First-principles data

CdHg2S3 [I-4m2], neutral Hg vacancy defect (VHg), supercell of 30 atoms by r²SCAN (remark: doubtful: the moment doesn't fit the electron count, so bands are partly filled on this k-mesh) → net spin magnetic moment per cell 0.862 Bohr magnetons, maximum local spin moment 0.076 Bohr magnetons
FeIn2Se4 [I-4], Bi substituting for Fe, 1 in 5 by r²SCAN → net spin magnetic moment per cell 15 Bohr magnetons, maximum local spin moment 3.335 Bohr magnetons
RbTlI2 [R3m], Hg substituting for Tl, 1 in 7 by optB86b-vdW → net spin magnetic moment per cell 0.999 Bohr magnetons, maximum local spin moment 0.307 Bohr magnetons
InGaZnO4 [R3m], Mg substituting for Ga, 1 in 4 by GGA-PBEsol (remark: doubtful: the moment doesn't fit the electron count, so bands are partly filled on this k-mesh) → net spin magnetic moment per cell 0.752 Bohr magnetons, maximum local spin moment 0.090 Bohr magnetons
CaTlTeI [R3m], neutral Ca vacancy, 28-atom cell by rVV10 (remark: doubtful: the moment doesn't fit the electron count, so bands are partly filled on this k-mesh) → net spin magnetic moment per cell 0.989 Bohr magnetons, maximum local spin moment 0.148 Bohr magnetons
FrYO2 [P63/mmc], neutral O interstitial, 32-atom cell by GGA-PBEsol → net spin magnetic moment per cell 2 Bohr magnetons, maximum local spin moment 0.896 Bohr magnetons
AgTl2AsSe4 [P1], neutral As on the Se site (AsSe) (site 3 of 4), supercell of 32 atoms by WC (remark: doubtful: the moment doesn't fit the electron count, so bands are partly filled on this k-mesh) → net spin magnetic moment per cell 0.830 Bohr magnetons, maximum local spin moment 0.106 Bohr magnetons
akimotoite (MgSiO3) [R-3], Co substituting for Mg, 1 in 8 by EV93 → net spin magnetic moment per cell 2.997 Bohr magnetons, maximum local spin moment 2.609 Bohr magnetons
thortveitite-type indium digermanate [C2/m], substitutional Li on the Ge site (LiGe), 1-in-6 replacement by GGA-PBEsol → net spin magnetic moment per cell 3 Bohr magnetons, maximum local spin moment 0.715 Bohr magnetons
galena (PbS) [Fm-3m], W substituting for Pb, 1 in 16 by PBEsol+SOC (remark: doubtful: the moment doesn't fit the electron count, so bands are partly filled on this k-mesh) → net spin magnetic moment per cell 2.419 Bohr magnetons, maximum local spin moment 1.613 Bohr magnetons, maximum absolute local orbital moment 0.288 Bohr magnetons
MgSnP2O8 [C2/m], substitutional Bi on the Sn site (BiSn), 1-in-4 replacement by r2SCAN+rVV10 → net spin magnetic moment per cell 1 Bohr magnetons, maximum local spin moment 0.150 Bohr magnetons
Li3LuBr6 [C2], neutral Br vacancy (site 2 of 3), 30-atom cell by r2SCAN+D4 → net spin magnetic moment per cell 1 Bohr magnetons, maximum local spin moment 0.168 Bohr magnetons
edgarite (Nb3FeS6) [P6322], substitutional In on the Fe site (InFe), 1-in-4 replacement by HSE06 → net spin magnetic moment per cell 2.701 Bohr magnetons, maximum local spin moment 1.629 Bohr magnetons
SnSi10C [Pm], neutral Si vacancy defect (VSi) (site 7 of 10), supercell of 48 atoms by SCAN+rVV10 (remark: doubtful: the moment doesn't fit the electron count, so bands are partly filled on this k-mesh) → net spin magnetic moment per cell 0.521 Bohr magnetons, maximum local spin moment 0.224 Bohr magnetons
Cd5Zn3Se2Te6 [R3m], neutral Cd vacancy defect (VCd) (site 1 of 5), supercell of 48 atoms by r²SCAN (remark: doubtful) → net spin magnetic moment per cell 0.447 Bohr magnetons, maximum local spin moment 0.055 Bohr magnetons
Li2Ti6O13 [C2/m], Ta substituting for Ti (site 2 of 3), 1 in 12 by r²SCAN → net spin magnetic moment per cell 1 Bohr magnetons, maximum local spin moment 0.209 Bohr magnetons